{"formula": "the reaction Ru(cymene)(chd)(g) + 43/2 O2(g) → Ru(s) + 16 CO2(g) + 11 H2O(g)", "case": "chd: 1,3-cyclohexadiene, cymene: p-cymene", "xc": "ωB97M(2) with measured sublimation enthalpies", "remark": "the same calculation in ωB97M-V missed its lab check", "ΔH_r at 298 K [eV]": -91.95}